Calculated properties

isolated Cu adatom at an Sn-alloyed B-type step edge on Cu(111) (Sn in alternate edge sites) by RPBE (remark: the adatom is metastable, as it's lower once it enters or rearranges the surface; the added element's arrangement is assumed) -> adsorption energy difference between the foot of the step and the terrace (step minus terrace, negative if the step is favored) -0.404 eV
Ru(0001) (clean surface), reaction RuO4 → RuO3* + O* at a full inhibitor layer of thiophene (bound by thiophene → C4H4S*; 2.5 per nm²), less one molecule per cell,, A = 1.57 nm² per cell by rev-vdW-DF2//r2SCAN+rVV10 (remark: not checked against measurements; other bonds change too) -> ΔE_r for forming the adsorbed products from the non-interacting reactants -3.99 eV
gas-phase dissociation AlHMeCl → AlHCl + CH3 by PBE0-D3(BJ)//ωB97X-D3(BJ) (remark: not checked against measurements) -> ΔE_diss(0 K) 3.38 eV
α-cristobalite SiO2(101) with 4.9 single silanols per nm², reaction O-SiMe3* + WF6 → O-WF5* + SiMe3F (inhibitor's displacement; following O-H* + SiMe3(NMe2) → O-SiMe3* + HNMe2; the grafted Si is bonded to one O of the surface), 1.63 nm² cell by r2SCAN+rVV10 -> q_B(reacting O, TS) -1.49 e, q_B(reacting Si, TS) 2.98 e, q_B(reacting W, TS) 3.45 e, q_B(reacting F, TS) -0.73 e
amorphous InGaZnO4 of low density (5.53 g/cm³), O atom (bonded to 4 In; 3.77 Å from the defect) at an O vacancy (charge +2; the missing O was bonded to 1 In, 2 Ga and 1 Zn; nearest metals Ga at 2.1 Å, Ga at 2.2 Å, In at 2.5 Å, Zn at 2.8 Å and Ga at 3.7 Å) by LAK on r2SCAN geometries (remark: such values missed their lab check; a learned potential made the glass) -> ¹⁷O C_Q -0.94 MHz
borophosphosilicate glass with three B and two P to 14 Si (modelled as Si28B6P4O75), reaction B-O + HCl → B-Cl + H-O of one molecule with one B-O bond, at one 1.37 Å bond picked for a low transition state, with the attacked B bonded to 3 O, and the leaving O to 1 B and 1 Si at an angle of 118° to the bond by PBE0-D3(BJ) on r2SCAN+rVV10 geometries (remark: the same calculation in r2SCAN+rVV10 missed its lab check on reaction energies; the glass is a bond-switching model; the attacked bond doesn't fully break) -> ΔE_rxn (vs. free molecule + empty glass, negative = favourable) 0.38 eV
HfCuGe2 in P4/nmm, r2SCAN structure by HSE06 hybrid DFT -> Sharvin conductance per unit area through the (001) plane 0.404 ×10¹⁵ S/m², Sharvin conductance per unit area through the (100) plane 0.621 ×10¹⁵ S/m², Sharvin conductance per unit area through the (110) plane 0.566 ×10¹⁵ S/m², Sharvin conductance per unit area through the (101) plane 0.602 ×10¹⁵ S/m², Sharvin conductance per unit area through the (111) plane 0.564 ×10¹⁵ S/m²
reaction [AlCl2(H2O)4]⁺(aq) ⇌ [AlCl2(OH)(H2O)3](aq) + H⁺(aq) by ωB97M-V/SMD//B3LYP-D4 with 12 explicit outer waters (remark: this method missed its lab check; the method's mean absolute error on like measurements is 1.6 log units; a structure keeps a stray imaginary mode) -> ionisation constant pKa at 25 °C 7.3, standard Gibbs energy of reaction (Δ_rG°) at 25 °C 41.9 kJ/mol